Simulation summary

Crystal & System & Functional & Remark & ε_vert(+1→0) − E_VBM(monoclinic HfO₂) [eV] & Reorganisation energy released in charge state 0 after vertical charge transition from +1 [eV] & ΔQ (+1/0) [amu^½ Å] \\
\hline
O interstitial defect in the vicinity of the monoclinic HfO₂(001)/a-SiO₂ interface & depth of 5.5 Å in amorphous SiO₂ from interface 1, 1 O neighbor(s) in charge state +2, 2 Si neighbor(s) in charge state -2 & HSE06 & one site in one model; a metastable level; the defect moves or rebonds away from this site; its depth differs with its charge; this method missed its lab check; includes rebonding & 4.24 & 2.56 & 17.1 \\